Task: estimate the ωB97M-V//r2SCAN+rVV10 result for the reaction HfCl4 → HfCl3* + Cl* on noncrystalline SiO2 with a surface Si-CH3 concentration of 4.1 per nm² (lateral cell area: 1.45 nm²) (remark: r2SCAN+rVV10 missed its lab check on barriers; an unconfirmed saddle; may include the release of crowding strain; one patch of a glass that a learned potential made; the slab may have a lower form).
Answer: activation barrier relative to the adsorbed state 1.96 eV and energy of the transition state with respect to the separated reactants 0.89 eV

Task: estimate the rev-vdW-DF2//r2SCAN+rVV10 result for the reaction SiH2Cl* → SiH2* + Cl* (decomposition of an adsorbed fragment; the group's Cl moves to a surface Si atom that is three or more bonds from its site, and its Si atom bonds to a surface Si atom that is two bonds from its site) at the two atoms of one dimer (Si-SiH2Cl and Si-Cl) on otherwise clean Si(001)-2x1 strained in plane by −3.0% (2.22 nm² slab cell) (remark: r2SCAN+rVV10 missed its lab check on barriers; a state with two lone dangling bonds may have a lower, spin-polarized form).
Answer: Ea 0.46 eV and activation energy for the back reaction 0.73 eV